Computed values

We ran PET-OMat-S (machine-learned potential) on TaNb4Si3 (space group I4/mcm) and found that its lowest optical phonon frequency at Γ (imaginary shown as negative) is 106.9 cm-1. We ran GGA-PBEsol on ScTaO4 (space group Pmn21) and found that its lowest optical phonon frequency at Γ (imaginary shown as negative) is 21.06 cm-1. We ran PET-OMat-S (machine-learned potential) on CoPtNi3Al3 (space group P4mm) and found that its lowest optical phonon frequency at Γ (imaginary shown as negative) is 88.91 cm-1. When In2Te5 (space group C2/m) is calculated with rVV10, the lowest optical phonon frequency at Γ (imaginary shown as negative) is 33.37 cm-1. When VGeSb (space group P4/nmm) is calculated with GGA-PBEsol, the lowest optical phonon frequency at Γ (imaginary shown as negative) is 109.0 cm-1. When Pt7Ag4 (space group C2/m) is calculated with PET-OMAD-S (machine-learned potential), the lowest optical phonon frequency at Γ (imaginary shown as negative) is 54.65 cm-1. We ran MACE-MPA-0 (machine-learned potential) on CaMgY2 (space group P4/mmm) and found that its lowest optical phonon frequency at Γ (imaginary shown as negative) is 94.02 cm-1. We ran EAM (force field) on Ti2Cu3Al (space group P63/mmc) and found that its lowest optical phonon frequency at Γ (imaginary shown as negative) is 45.54 cm-1. We ran GGA-PBEsol on Na3NbSe4 (space group I-43m) and found that its lowest optical phonon frequency at Γ (imaginary shown as negative) is 71.76 cm-1. We ran GGA-PBEsol on Ca3In3Sn2 (space group Cmcm) and found that its lowest optical phonon frequency at Γ (imaginary shown as negative) is 29.03 cm-1. We ran PET-OMat-S (machine-learned potential) on Tl2WCl4Br2 (space group C2/m) and found that its lowest optical phonon frequency at Γ (imaginary shown as negative) is 16.92 cm-1. When FrRb2Br3 (space group P-3m1) is calculated with PET-MAD-S 1.6 (machine-learned potential), the lowest optical phonon frequency at Γ (imaginary shown as negative) is 27.15 cm-1.